Simulation summary

the (110) tin disulfide surface (space group I-42d) (6.5 Å film) was studied in DFT-PBE, where its ionization energy equals 6.56 eV. When SnS2 (P-3m1) is measured, the ionisation energy is 6.54 eV.

Within rSCAN, the (11-20) surface of α-LiAlO2 (space group R-3m) (7.0 Å film) is found to have an ionization energy of 5.98 eV.

Within DFT-PBEsol, a sheet of boron nitride is found to have an ionization energy of 5.89 eV.

Within LAK, the (010) ordered Hg0.25Zn0.75S surface (space group Cm) (9.6 Å film) is found to have an ionization energy of 6.26 eV.